Relaxed structures from a DFT study of an Al vacancy near the interface of pseudomorphic Al0.5Ga0.5N on GaN(0001)

They can include metastable forms and reference structures, such as a clean host or a free molecule. Learned potentials proposed many of the starting structures, and made any amorphous part.

A periodic cell (Al39Ga120N160, charge +2, net moment 1 μB), relaxed in r2SCAN:
319
Lattice="12.7344 0 0 0 11.0283 0 0 0 25.6158" pbc="T T T"
N 3.167 1.823 0.655
N 6.346 1.823 0.71
N 9.53 1.826 0.685
N 12.722 1.825 0.722
N 1.585 4.575 0.657
N 4.755 4.578 0.699
N 7.939 4.582 0.68
N 11.129 4.583 0.73
N 3.172 7.34 0.726
N 6.348 7.339 0.682
N 9.536 7.342 0.732
N 12.72 7.335 0.686
N 1.578 10.098 0.726
N 4.758 10.103 0.668
N 7.944 10.099 0.732
N 11.124 10.096 0.69
Ga 4.751 0.906 1.343
Ga 11.122 0.905 1.348
Ga 3.164 3.656 1.337
Ga 6.352 3.667 1.346
Ga 9.529 3.663 1.349
Ga 12.73 3.668 1.349
Ga 1.574 6.411 1.34
Ga 7.938 6.418 1.348
Ga 6.343 9.176 1.344
Ga 12.714 9.173 1.349
Ga 1.584 0.911 1.353
Ga 7.945 0.913 1.358
Ga 4.765 6.417 1.351
Ga 11.133 6.424 1.361
Ga 3.176 9.182 1.354
Ga 9.541 9.181 1.365
N 1.586 0.913 3.301
N 4.762 0.911 3.294
N 7.947 0.914 3.305
N 11.131 0.912 3.3
N 3.172 3.665 3.29
N 6.356 3.668 3.296
N 9.538 3.668 3.3
N 12.729 3.67 3.299
N 1.581 6.421 3.293
N 4.767 6.422 3.3
N 7.946 6.425 3.3
N 11.134 6.427 3.308
N 3.177 9.184 3.302
N 6.353 9.182 3.297
N 9.541 9.185 3.311
N 12.724 9.181 3.3
Ga 3.175 1.831 3.941
Ga 6.355 1.831 3.937
Ga 9.541 1.831 3.941
Ga 12.725 1.831 3.935
Ga 1.585 4.587 3.938
Ga 4.764 4.585 3.935
Ga 7.948 4.588 3.939
Ga 11.134 4.587 3.935
Ga 3.174 7.343 3.933
Ga 6.357 7.345 3.939
Ga 9.54 7.344 3.94
Ga 12.727 7.344 3.94
Ga 1.583 10.102 3.936
Ga 4.766 10.103 3.941
Ga 7.946 10.102 3.939
Ga 11.135 10.103 3.942
N 3.18 1.835 5.896
N 6.361 1.835 5.894
N 9.546 1.835 5.896
N 12.731 1.835 5.892
N 1.589 4.592 5.893
N 4.77 4.591 5.892
N 7.953 4.592 5.894
N 11.139 4.592 5.891
N 9.546 7.349 5.895
N 12.731 7.35 5.894
N 3.179 7.35 5.89
N 6.362 7.351 5.894
N 1.588 10.107 5.893
N 4.771 10.108 5.896
N 7.953 10.107 5.896
N 11.139 10.107 5.896
Ga 1.588 0.917 6.527
Ga 4.771 0.917 6.53
Ga 7.954 0.918 6.528
Ga 11.14 0.917 6.526
Ga 3.179 3.673 6.527
Ga 6.362 3.673 6.527
Ga 9.548 3.674 6.525
Ga 12.73 3.673 6.525
Ga 1.588 6.431 6.525
Ga 4.77 6.431 6.523
Ga 7.955 6.431 6.524
Ga 11.139 6.43 6.525
Ga 3.179 9.188 6.527
Ga 6.362 9.189 6.528
Ga 9.547 9.188 6.527
Ga 12.731 9.188 6.526
N 1.594 0.922 8.49
N 4.776 0.921 8.492
N 7.959 0.923 8.492
N 11.145 0.921 8.484
N 0 3.678 8.485
N 3.184 3.677 8.488
N 6.368 3.676 8.49
N 9.553 3.678 8.484
N 1.592 6.436 8.483
N 4.775 6.436 8.484
N 7.96 6.436 8.483
N 11.144 6.435 8.486
N 0.001 9.194 8.485
N 3.185 9.194 8.49
N 6.366 9.194 8.489
N 9.553 9.193 8.488
Ga 0 1.841 9.114
Ga 3.185 1.841 9.117
Ga 6.367 1.84 9.119
Ga 9.557 1.842 9.111
Ga 1.591 4.599 9.11
Ga 4.775 4.599 9.11
Ga 7.965 4.599 9.108
Ga 11.144 4.597 9.115
Ga 0.002 7.357 9.112
Ga 3.182 7.354 9.113
Ga 6.37 7.354 9.108
Ga 9.552 7.354 9.113
Ga 1.59 10.111 9.115
Ga 4.776 10.113 9.118
Ga 7.961 10.111 9.113
Ga 11.147 10.114 9.114
N 0.005 1.844 11.078
N 3.193 1.846 11.088
N 6.371 1.842 11.096
N 9.566 1.846 11.076
N 1.595 4.604 11.072
N 4.779 4.604 11.075
N 7.972 4.604 11.07
N 11.149 4.6 11.08
N 0.007 7.364 11.074
N 3.185 7.359 11.078
N 6.376 7.36 11.07
N 9.556 7.359 11.078
N 1.594 10.116 11.081
N 4.78 10.12 11.093
N 7.965 10.114 11.08
N 11.153 10.12 11.079
Ga 1.593 0.925 11.697
Ga 4.778 0.927 11.711
Ga 7.98 0.924 11.688
Ga 11.155 0.927 11.716
Ga 0.007 3.68 11.703
Ga 3.185 3.693 11.699
Ga 6.377 3.696 11.683
Ga 9.559 3.683 11.707
Ga 1.592 6.44 11.705
Ga 4.781 6.445 11.692
Ga 7.967 6.441 11.702
Ga 11.152 6.44 11.697
Ga 0.005 9.198 11.714
Ga 3.18 9.195 11.699
Ga 6.377 9.193 11.699
Ga 9.564 9.197 11.696
N 6.416 3.72 13.649
N 1.631 0.948 13.662
N 4.756 0.917 13.749
N 8.021 0.945 13.659
N 11.137 0.915 13.698
N 0.042 3.694 13.666
N 3.159 3.685 13.671
N 9.534 3.668 13.683
N 1.565 6.428 13.676
N 7.941 6.43 13.678
N 4.815 6.468 13.651
N 11.186 6.462 13.657
N 3.211 9.217 13.669
N 6.351 9.181 13.681
N 9.597 9.223 13.659
N 12.719 9.191 13.694
Al 3.157 1.885 14.227
Ga 6.427 1.878 14.204
Al 7.983 4.616 14.247
Al 6.38 7.357 14.247
Al 4.783 10.082 14.218
Ga 0.025 1.847 14.298
Al 9.583 1.854 14.258
Al 1.594 4.613 14.256
Ga 4.784 4.616 14.259
Ga 11.16 4.607 14.267
Al 0.009 7.367 14.256
Ga 3.186 7.352 14.263
Ga 9.568 7.365 14.261
Ga 1.598 10.133 14.29
Ga 7.979 10.115 14.259
Al 11.157 10.123 14.262
N 1.559 4.592 16.141
N 7.948 4.592 16.149
N 9.549 1.83 16.165
N 3.164 1.867 16.161
N 6.431 1.877 16.235
N 4.833 4.635 16.209
N 11.189 4.621 16.234
N 3.218 7.379 16.229
N 6.346 7.354 16.151
N 9.592 7.387 16.227
N 12.707 7.356 16.155
N 4.75 10.093 16.168
N 7.998 10.141 16.233
N 11.122 10.108 16.165
Ga 4.787 0.951 16.349
N 0.093 1.851 16.294
N 1.639 10.169 16.281
Al 8.001 0.927 16.772
Ga 11.175 0.925 16.806
Al 0.025 3.694 16.8
Al 6.384 3.721 16.764
Ga 9.564 3.689 16.792
Ga 1.58 6.434 16.794
Ga 7.969 6.448 16.778
Al 11.156 6.448 16.786
Al 4.79 6.45 16.787
Al 3.176 9.186 16.788
Ga 6.386 9.191 16.782
Al 9.571 9.205 16.79
Ga 12.732 9.199 16.799
Al 1.681 0.955 16.875
Ga 3.189 3.737 16.858
N 8.027 0.945 18.679
N 0.034 3.707 18.695
N 6.426 3.746 18.664
N 3.147 3.898 18.714
N 7.943 6.445 18.745
N 4.84 6.503 18.681
N 11.166 6.465 18.684
N 3.184 9.173 18.683
N 9.583 9.235 18.691
N 11.172 0.915 18.774
N 9.524 3.666 18.76
N 1.511 6.455 18.752
N 6.335 9.202 18.754
N 12.689 9.189 18.763
N 1.789 0.955 18.905
Al 9.62 1.854 19.331
Al 1.589 4.62 19.306
Ga 4.751 4.619 19.306
Ga 11.157 4.616 19.334
Al 7.994 4.651 19.324
Ga 3.164 7.276 19.32
Al 6.385 7.336 19.33
Ga 9.569 7.377 19.333
Al 12.703 7.36 19.335
Ga 7.978 10.117 19.349
Al 11.139 10.121 19.344
Ga 0.042 1.899 19.391
Ga 6.697 2.059 19.416
Al 4.721 9.786 19.431
Ga 1.581 10.035 19.385
N 3.063 1.249 19.576
N 3.02 1.618 20.966
N 9.483 1.809 21.213
N 1.513 4.564 21.204
N 7.903 4.564 21.208
N 6.32 7.322 21.216
N 12.67 7.312 21.224
N 4.718 10.044 21.229
N 11.083 10.08 21.23
N 6.36 1.839 21.257
N 12.718 1.847 21.323
N 4.792 4.592 21.27
N 11.149 4.604 21.292
N 3.198 7.345 21.281
N 9.565 7.364 21.291
N 1.581 10.061 21.317
N 7.972 10.117 21.294
Ga 3.134 3.666 21.738
Ga 4.719 0.875 21.804
Al 1.488 0.844 21.867
Al 7.959 0.894 21.886
Ga 11.092 0.898 21.887
Al 6.345 3.697 21.875
Ga 9.525 3.666 21.874
Al 12.709 3.675 21.88
Ga 1.554 6.412 21.868
Al 4.762 6.419 21.863
Ga 7.941 6.419 21.875
Al 11.124 6.42 21.876
Al 3.141 9.145 21.901
Ga 12.675 9.143 21.893
Ga 6.37 9.154 21.897
Al 9.542 9.178 21.879
N 1.608 0.918 23.733
N 4.707 0.887 23.748
N 3.126 3.606 23.722
N 6.387 3.678 23.747
N 4.793 6.433 23.748
N 7.969 0.928 23.757
N 11.081 0.884 23.83
N 9.495 3.642 23.82
N 0.01 3.683 23.76
N 1.541 6.394 23.816
N 7.906 6.399 23.82
N 11.157 6.44 23.762
N 3.2 9.188 23.768
N 6.314 9.155 23.826
N 9.565 9.199 23.764
N 12.675 9.152 23.835
Al 3.154 1.817 24.381
Ga 6.344 1.827 24.387
Al 9.526 1.827 24.415
Ga 12.716 1.831 24.397
Al 1.574 4.567 24.377
Ga 4.749 4.569 24.367
Al 7.939 4.58 24.408
Ga 11.127 4.587 24.405
Ga 3.172 7.327 24.404
Al 6.344 7.328 24.411
Ga 9.539 7.341 24.407
Al 12.712 7.328 24.414
Ga 1.574 10.09 24.406
Al 4.75 10.092 24.396
Ga 7.949 10.097 24.412
Al 11.117 10.092 24.419

A periodic cell (Al39Ga120N160, charge +1), relaxed in r2SCAN:
319
Lattice="12.7344 0 0 0 11.0283 0 0 0 25.6158" pbc="T T T"
N 3.164 1.846 0.658
N 6.342 1.842 0.697
N 9.526 1.844 0.674
N 12.721 1.846 0.716
N 1.576 4.603 0.672
N 4.756 4.601 0.705
N 7.934 4.6 0.672
N 11.124 4.605 0.731
N 3.171 7.366 0.719
N 6.347 7.362 0.67
N 9.534 7.36 0.725
N 12.717 7.361 0.682
N 1.579 10.125 0.708
N 4.757 10.127 0.651
N 7.942 10.118 0.713
N 11.124 10.115 0.68
Ga 1.581 0.932 1.348
Ga 4.75 0.925 1.333
Ga 7.941 0.929 1.343
Ga 11.118 0.924 1.337
Ga 3.162 3.68 1.336
Ga 6.351 3.683 1.34
Ga 9.523 3.68 1.34
Ga 12.723 3.688 1.349
Ga 1.572 6.44 1.338
Ga 4.765 6.443 1.344
Ga 7.934 6.437 1.337
Ga 3.176 9.208 1.341
Ga 6.342 9.198 1.329
Ga 12.716 9.199 1.338
Ga 11.131 6.447 1.357
Ga 9.538 9.201 1.351
N 1.585 0.926 3.299
N 4.762 0.923 3.289
N 7.947 0.926 3.296
N 11.13 0.924 3.294
N 3.172 3.679 3.291
N 6.356 3.68 3.294
N 9.537 3.68 3.296
N 12.727 3.682 3.301
N 1.581 6.437 3.295
N 4.767 6.437 3.297
N 7.946 6.437 3.294
N 11.135 6.441 3.307
N 3.177 9.198 3.295
N 6.353 9.195 3.288
N 9.542 9.197 3.303
N 12.725 9.196 3.295
Ga 3.175 1.844 3.939
Ga 6.355 1.842 3.934
Ga 9.54 1.843 3.937
Ga 12.724 1.843 3.935
Ga 1.584 4.601 3.939
Ga 4.765 4.599 3.933
Ga 7.948 4.599 3.936
Ga 11.132 4.599 3.936
Ga 3.175 7.358 3.932
Ga 6.357 7.358 3.935
Ga 9.539 7.357 3.936
Ga 12.728 7.359 3.94
Ga 1.584 10.114 3.935
Ga 4.767 10.115 3.937
Ga 7.947 10.114 3.932
Ga 11.135 10.115 3.938
N 3.182 1.84 5.895
N 6.364 1.839 5.892
N 9.549 1.839 5.894
N 12.733 1.84 5.893
N 1.59 4.597 5.896
N 4.772 4.597 5.892
N 7.955 4.596 5.894
N 11.141 4.596 5.894
N 0 7.355 5.897
N 3.181 7.355 5.892
N 6.364 7.354 5.893
N 9.548 7.354 5.894
N 1.591 10.111 5.893
N 4.773 10.111 5.894
N 7.955 10.111 5.891
N 11.142 10.111 5.895
Ga 1.59 0.92 6.532
Ga 4.774 0.92 6.531
Ga 7.957 0.92 6.529
Ga 11.142 0.921 6.531
Ga 3.182 3.678 6.532
Ga 6.364 3.677 6.53
Ga 9.549 3.678 6.529
Ga 12.733 3.677 6.532
Ga 1.592 6.435 6.533
Ga 4.772 6.434 6.53
Ga 7.956 6.435 6.529
Ga 11.141 6.434 6.531
Ga 0 9.192 6.532
Ga 3.182 9.191 6.532
Ga 6.365 9.191 6.529
Ga 9.549 9.192 6.529
N 1.598 0.917 8.493
N 4.781 0.916 8.49
N 7.965 0.917 8.49
N 11.151 0.918 8.49
N 0.007 3.674 8.494
N 3.188 3.674 8.49
N 6.37 3.674 8.491
N 9.557 3.675 8.489
N 1.598 6.431 8.493
N 4.778 6.431 8.493
N 7.963 6.431 8.488
N 11.149 6.431 8.492
N 0.008 9.189 8.492
N 3.188 9.188 8.494
N 6.372 9.188 8.488
N 9.557 9.189 8.491
Ga 0.008 1.836 9.129
Ga 3.191 1.836 9.125
Ga 6.373 1.835 9.123
Ga 9.56 1.836 9.121
Ga 1.599 4.593 9.128
Ga 4.778 4.591 9.127
Ga 7.965 4.593 9.12
Ga 11.149 4.592 9.126
Ga 6.372 7.35 9.122
Ga 9.556 7.349 9.122
Ga 0.009 7.352 9.125
Ga 3.188 7.35 9.131
Ga 1.598 10.108 9.13
Ga 4.782 10.106 9.124
Ga 7.964 10.106 9.123
Ga 11.152 10.108 9.123
N 0.018 1.832 11.095
N 3.201 1.833 11.085
N 6.379 1.831 11.086
N 9.571 1.833 11.081
N 1.608 4.589 11.091
N 4.78 4.586 11.092
N 7.971 4.589 11.08
N 11.156 4.588 11.09
N 3.192 7.348 11.098
N 6.378 7.345 11.083
N 9.561 7.345 11.084
N 0.018 7.35 11.088
N 1.606 10.107 11.097
N 4.789 10.103 11.085
N 7.969 10.1 11.086
N 11.163 10.106 11.084
Ga 1.614 0.918 11.726
Ga 4.79 0.91 11.721
Ga 7.977 0.914 11.706
Ga 11.161 0.914 11.724
Ga 0.016 3.671 11.722
Ga 3.194 3.663 11.734
Ga 6.378 3.671 11.713
Ga 9.562 3.67 11.717
Ga 1.602 6.424 11.731
Ga 4.787 6.424 11.716
Ga 7.969 6.426 11.717
Ga 11.158 6.43 11.711
Ga 0.017 9.187 11.729
Ga 3.198 9.188 11.725
Ga 6.377 9.181 11.722
Ga 9.568 9.185 11.706
N 1.661 0.939 13.694
N 4.775 0.887 13.691
N 8.018 0.928 13.664
N 11.146 0.898 13.699
N 3.169 3.633 13.714
N 0.053 3.686 13.687
N 6.408 3.685 13.675
N 9.537 3.652 13.688
N 1.579 6.4 13.709
N 4.817 6.433 13.679
N 7.944 6.405 13.688
N 11.195 6.448 13.669
N 0.001 9.171 13.707
N 3.234 9.208 13.693
N 6.354 9.159 13.697
N 9.609 9.201 13.664
Ga 0.036 1.832 14.303
Al 3.236 1.815 14.301
Ga 6.393 1.823 14.277
Al 9.58 1.832 14.261
Al 1.616 4.578 14.291
Ga 4.783 4.577 14.295
Al 7.973 4.585 14.264
Ga 11.159 4.592 14.278
Al 0.021 7.348 14.276
Ga 3.201 7.346 14.287
Al 6.381 7.335 14.267
Ga 9.568 7.345 14.274
Ga 1.616 10.12 14.307
Al 4.804 10.108 14.282
Ga 7.985 10.098 14.268
Al 11.168 10.104 14.27
N 3.255 1.773 16.224
N 6.449 1.84 16.231
N 9.562 1.812 16.159
N 1.593 4.548 16.206
N 7.934 4.561 16.163
N 11.186 4.612 16.24
N 6.34 7.299 16.167
N 12.726 7.336 16.179
N 9.593 7.359 16.237
N 4.783 10.081 16.189
N 8.018 10.106 16.229
N 11.139 10.086 16.17
N 0.089 1.85 16.284
N 4.792 4.576 16.277
N 3.227 7.367 16.255
N 1.654 10.163 16.296
Al 8.013 0.902 16.781
Ga 11.172 0.91 16.808
Al 0.007 3.682 16.816
Al 6.384 3.656 16.79
Ga 9.556 3.664 16.798
Ga 1.602 6.418 16.811
Al 4.781 6.407 16.807
Ga 7.967 6.41 16.8
Al 11.16 6.437 16.801
Ga 0.023 9.197 16.813
Al 3.216 9.195 16.797
Ga 6.399 9.151 16.785
Al 9.583 9.181 16.795
Al 1.685 0.966 16.856
Ga 3.185 3.593 16.855
Ga 4.882 0.879 16.958
N 8.038 0.907 18.672
N 6.37 3.634 18.686
N 12.713 3.729 18.706
N 4.782 6.381 18.707
N 11.184 6.477 18.696
N 6.378 9.108 18.748
N 3.251 9.235 18.692
N 9.617 9.201 18.69
N 11.141 0.909 18.77
N 1.755 1.169 18.841
N 9.505 3.651 18.759
N 1.568 6.401 18.775
N 7.927 6.38 18.761
N 0.027 9.225 18.778
N 3.013 3.456 18.895
Ga 6.33 1.724 19.218
Al 9.55 1.834 19.328
Al 7.933 4.556 19.326
Ga 11.105 4.629 19.341
Ga 3.192 7.342 19.34
Al 6.363 7.291 19.329
Al 0.005 7.373 19.335
Ga 9.552 7.352 19.333
Al 4.843 10.035 19.291
Ga 7.997 10.091 19.317
Al 11.157 10.117 19.338
N 2.992 1.943 19.413
Ga 12.707 1.913 19.374
Ga 4.765 4.505 19.353
Al 1.5 4.59 19.377
Ga 1.668 10.164 19.362
N 3.006 1.897 20.963
N 6.346 1.844 21.208
N 9.479 1.825 21.216
N 1.491 4.612 21.246
N 7.888 4.571 21.214
N 6.307 7.331 21.216
N 12.677 7.355 21.223
N 4.721 10.115 21.16
N 11.089 10.1 21.225
N 12.698 1.89 21.313
N 4.768 4.609 21.288
N 11.13 4.634 21.299
N 3.197 7.387 21.29
N 9.557 7.376 21.291
N 7.975 10.126 21.275
N 1.611 10.154 21.294
Al 1.515 0.946 21.817
Ga 4.715 0.943 21.753
Al 7.925 0.921 21.834
Ga 3.113 3.719 21.824
Al 6.34 3.668 21.836
Ga 6.351 9.19 21.847
Ga 11.082 0.921 21.876
Ga 9.507 3.677 21.866
Al 12.682 3.707 21.892
Al 4.758 6.442 21.861
Ga 7.93 6.426 21.862
Ga 1.553 6.463 21.878
Al 11.121 6.454 21.871
Al 3.174 9.21 21.852
Al 9.537 9.197 21.864
Ga 12.702 9.201 21.868
N 4.685 0.923 23.727
N 1.612 0.967 23.705
N 7.959 0.95 23.73
N 6.376 3.696 23.729
N 4.788 6.458 23.748
N 3.203 9.224 23.737
N 11.079 0.908 23.825
N 0.002 3.715 23.771
N 3.116 3.656 23.775
N 9.489 3.665 23.819
N 1.538 6.43 23.824
N 7.901 6.42 23.815
N 11.159 6.47 23.761
N 6.305 9.183 23.797
N 9.565 9.221 23.754
N 12.684 9.188 23.818
Ga 6.335 1.846 24.361
Al 9.514 1.845 24.396
Al 3.151 1.851 24.382
Ga 12.713 1.856 24.386
Al 1.562 4.606 24.394
Ga 4.757 4.599 24.372
Al 7.927 4.598 24.392
Ga 11.114 4.615 24.402
Ga 3.172 7.369 24.39
Al 6.341 7.36 24.391
Ga 9.532 7.365 24.394
Al 12.711 7.366 24.406
Ga 1.582 10.133 24.374
Al 4.747 10.129 24.368
Ga 7.941 10.123 24.381
Al 11.117 10.117 24.403

A periodic cell (Al39Ga120N160, charge +1), relaxed in r2SCAN:
319
Lattice="12.7344 0 0 0 11.0283 0 0 0 25.6158" pbc="T T T"
N 0.001 1.839 0.728
N 3.181 1.838 0.665
N 6.367 1.839 0.728
N 9.548 1.838 0.684
N 1.59 4.595 0.681
N 4.776 4.597 0.728
N 7.957 4.595 0.685
N 11.143 4.597 0.731
N 3.184 7.354 0.729
N 6.364 7.352 0.684
N 9.551 7.354 0.73
N 12.731 7.352 0.684
N 1.592 10.112 0.727
N 4.773 10.11 0.68
N 7.96 10.111 0.729
N 11.139 10.109 0.684
Ga 1.599 0.924 1.345
Ga 4.766 0.918 1.333
Ga 11.134 0.915 1.338
Ga 0.004 3.681 1.349
Ga 3.177 3.671 1.333
Ga 6.373 3.681 1.35
Ga 9.544 3.674 1.34
Ga 1.585 6.433 1.338
Ga 7.953 6.431 1.34
Ga 3.188 9.194 1.348
Ga 6.363 9.188 1.338
Ga 12.725 9.187 1.338
Ga 7.964 0.921 1.351
Ga 4.78 6.439 1.351
Ga 11.146 6.437 1.352
Ga 9.555 9.193 1.352
N 1.594 0.921 3.3
N 4.771 0.919 3.292
N 7.959 0.921 3.304
N 11.14 0.919 3.296
N 0.002 3.677 3.303
N 3.181 3.674 3.292
N 6.367 3.677 3.303
N 9.548 3.676 3.298
N 1.589 6.432 3.296
N 4.776 6.435 3.303
N 7.956 6.433 3.297
N 11.143 6.435 3.305
N 3.184 9.193 3.302
N 6.363 9.19 3.296
N 9.551 9.192 3.305
N 12.732 9.19 3.296
Ga 3.184 1.839 3.936
Ga 6.364 1.838 3.933
Ga 9.55 1.84 3.937
Ga 12.733 1.838 3.932
Ga 1.592 4.596 3.936
Ga 4.772 4.595 3.932
Ga 7.959 4.597 3.937
Ga 11.14 4.596 3.933
Ga -0.001 7.353 3.937
Ga 3.181 7.352 3.932
Ga 6.367 7.353 3.937
Ga 9.548 7.352 3.934
Ga 1.59 10.11 3.932
Ga 4.775 10.111 3.936
Ga 7.957 10.109 3.933
Ga 11.142 10.11 3.937
N 0 1.838 5.888
N 3.184 1.839 5.89
N 6.366 1.838 5.888
N 9.551 1.838 5.891
N 1.592 4.595 5.89
N 4.774 4.595 5.888
N 7.958 4.596 5.891
N 11.143 4.595 5.889
N 0 7.353 5.891
N 3.183 7.353 5.888
N 6.367 7.353 5.891
N 9.55 7.352 5.89
N 1.591 10.11 5.888
N 4.775 10.11 5.89
N 7.958 10.11 5.889
N 11.143 10.11 5.891
Ga 1.591 0.919 6.526
Ga 4.776 0.92 6.527
Ga 7.958 0.919 6.526
Ga 11.143 0.919 6.526
Ga 0 3.676 6.526
Ga 3.184 3.676 6.526
Ga 6.366 3.676 6.526
Ga 9.551 3.676 6.526
Ga 1.592 6.434 6.525
Ga 4.775 6.433 6.525
Ga 7.959 6.434 6.526
Ga 11.142 6.433 6.526
Ga 0 9.191 6.526
Ga 3.183 9.191 6.526
Ga 6.367 9.191 6.526
Ga 9.55 9.19 6.526
N 1.591 0.919 8.482
N 4.775 0.919 8.48
N 7.958 0.919 8.482
N 11.142 0.919 8.48
N -0.001 3.676 8.482
N 3.183 3.676 8.479
N 6.366 3.676 8.482
N 9.55 3.676 8.479
N 1.591 6.433 8.479
N 4.774 6.433 8.481
N 7.958 6.434 8.48
N 11.142 6.433 8.482
N 0 9.191 8.48
N 3.182 9.19 8.482
N 6.366 9.191 8.48
N 9.55 9.191 8.482
Ga 3.184 1.839 9.116
Ga 6.365 1.837 9.118
Ga 9.551 1.839 9.116
Ga 12.733 1.837 9.119
Ga 1.592 4.595 9.116
Ga 4.773 4.594 9.118
Ga 7.959 4.596 9.115
Ga 11.14 4.595 9.118
Ga 0 7.353 9.116
Ga 3.182 7.351 9.117
Ga 6.367 7.353 9.116
Ga 9.549 7.352 9.119
Ga 1.59 10.109 9.119
Ga 4.776 10.11 9.116
Ga 7.957 10.109 9.118
Ga 11.143 10.11 9.116
N 3.185 1.839 11.069
N 6.364 1.836 11.074
N 9.552 1.84 11.069
N 12.732 1.836 11.075
N 1.594 4.596 11.069
N 4.772 4.594 11.074
N 7.961 4.597 11.068
N 11.14 4.594 11.074
N 3.18 7.35 11.074
N 0.002 7.353 11.069
N 6.368 7.353 11.069
N 9.548 7.351 11.075
N 1.589 10.108 11.075
N 4.777 10.11 11.069
N 7.956 10.107 11.075
N 11.144 10.11 11.069
Ga 1.594 0.92 11.705
Ga 4.773 0.918 11.715
Ga 7.96 0.919 11.703
Ga 11.14 0.917 11.713
Ga 0.001 3.677 11.701
Ga 3.182 3.674 11.714
Ga 6.369 3.677 11.701
Ga 9.549 3.675 11.714
Ga 1.589 6.431 11.714
Ga 4.776 6.433 11.704
Ga 7.957 6.432 11.714
Ga 11.143 6.434 11.704
Ga 3.184 9.189 11.702
Ga 6.365 9.189 11.714
Ga 9.551 9.191 11.705
Ga 12.731 9.189 11.714
N 1.625 0.937 13.659
N 4.744 0.901 13.68
N 7.991 0.937 13.655
N 11.111 0.901 13.678
N 0.031 3.696 13.653
N 3.153 3.655 13.681
N 6.4 3.696 13.652
N 9.52 3.659 13.678
N 1.561 6.414 13.68
N 7.928 6.416 13.679
N 4.806 6.451 13.656
N 11.173 6.452 13.656
N 3.215 9.205 13.653
N 6.336 9.172 13.679
N 9.582 9.21 13.657
N 12.702 9.171 13.679
Ga 0 1.841 14.268
Al 3.186 1.837 14.264
Ga 6.37 1.84 14.27
Al 9.551 1.839 14.26
Al 1.592 4.593 14.26
Ga 4.778 4.594 14.271
Al 7.96 4.596 14.261
Ga 11.143 4.597 14.274
Al 0 7.351 14.262
Ga 3.184 7.351 14.276
Al 6.367 7.351 14.261
Ga 9.552 7.354 14.274
Ga 1.593 10.106 14.268
Al 4.774 10.107 14.259
Ga 7.959 10.11 14.275
Al 11.143 10.11 14.263
N 3.156 1.818 16.172
N 9.519 1.821 16.155
N 0.026 1.861 16.223
N 6.403 1.862 16.224
N 1.555 4.573 16.154
N 4.813 4.61 16.227
N 7.93 4.579 16.157
N 11.171 4.614 16.233
N 6.333 7.332 16.157
N 12.7 7.332 16.157
N 3.212 7.363 16.236
N 9.579 7.372 16.233
N 1.623 10.118 16.224
N 4.738 10.083 16.151
N 7.986 10.127 16.235
N 11.11 10.093 16.159
Al 1.595 0.918 16.794
Ga 4.769 0.915 16.814
Al 7.963 0.923 16.793
Ga 11.137 0.917 16.799
Al 0.002 3.68 16.797
Ga 3.178 3.662 16.819
Al 6.376 3.68 16.793
Ga 9.544 3.672 16.8
Ga 1.581 6.423 16.804
Al 4.778 6.431 16.797
Ga 7.952 6.431 16.801
Al 11.145 6.437 16.797
Al 3.187 9.189 16.796
Ga 6.354 9.186 16.802
Al 9.555 9.195 16.798
Ga 12.726 9.186 16.803
N 1.405 0.818 18.642
N 4.985 0.768 18.702
N 8.023 0.939 18.692
N 0.024 3.703 18.697
N 6.413 3.702 18.694
N 3.154 3.916 18.706
N 4.822 6.473 18.695
N 11.168 6.451 18.693
N 3.212 9.203 18.696
N 9.584 9.211 18.695
N 11.089 0.903 18.761
N 9.519 3.663 18.764
N 1.54 6.437 18.765
N 7.934 6.412 18.764
N 6.349 9.151 18.763
N 12.678 9.152 18.763
Ga 6.389 1.86 19.344
Al 9.549 1.854 19.343
Al 1.557 4.613 19.346
Ga 4.802 4.603 19.343
Al 7.962 4.597 19.334
Ga 11.142 4.605 19.335
Ga 3.184 7.347 19.331
Al 6.378 7.339 19.341
Al 12.711 7.349 19.338
Ga 9.557 7.359 19.334
Ga 1.593 10.094 19.344
Al 4.771 10.068 19.346
Ga 7.965 10.114 19.331
Al 11.134 10.11 19.333
Ga -0.001 1.864 19.35
N 9.513 1.824 21.232
N 1.544 4.582 21.238
N 7.925 4.577 21.229
N 6.336 7.331 21.231
N 12.69 7.33 21.231
N 4.739 10.077 21.237
N 11.102 10.092 21.227
N 0.014 1.861 21.305
N 6.409 1.863 21.302
N 4.816 4.622 21.303
N 11.169 4.616 21.3
N 3.212 7.368 21.297
N 9.58 7.372 21.298
N 1.613 10.114 21.302
N 7.988 10.13 21.296
N 3.149 1.823 21.474
Al 1.56 0.902 21.85
Ga 4.788 0.904 21.836
Ga 3.175 3.699 21.841
Al 7.968 0.922 21.869
Ga 11.122 0.913 21.869
Al 6.376 3.683 21.872
Ga 9.54 3.675 21.871
Al 12.73 3.682 21.874
Ga 1.576 6.437 21.868
Al 4.781 6.444 21.869
Ga 7.953 6.428 21.869
Al 11.14 6.436 21.87
Al 3.182 9.188 21.87
Ga 6.365 9.182 21.868
Al 9.552 9.193 21.866
Ga 12.713 9.18 21.867
N 1.614 0.934 23.768
N 4.751 0.896 23.829
N 7.996 0.94 23.764
N 11.103 0.9 23.828
N 0.03 3.699 23.768
N 3.15 3.671 23.832
N 6.404 3.699 23.767
N 9.514 3.657 23.829
N 1.553 6.419 23.827
N 7.925 6.414 23.828
N 4.811 6.458 23.764
N 11.174 6.455 23.765
N 3.216 9.209 23.765
N 6.335 9.169 23.826
N 9.584 9.212 23.762
N 12.694 9.17 23.827
Al 3.179 1.838 24.368
Ga 6.379 1.844 24.39
Al 9.546 1.838 24.402
Ga 12.727 1.846 24.391
Al 1.579 4.602 24.398
Ga 4.786 4.605 24.391
Al 7.958 4.597 24.403
Ga 11.141 4.602 24.395
Ga 3.186 7.353 24.393
Al 6.366 7.351 24.401
Ga 9.553 7.357 24.393
Al 12.725 7.351 24.401
Ga 1.592 10.101 24.39
Al 4.774 10.098 24.395
Ga 7.964 10.113 24.393
Al 11.135 10.108 24.401
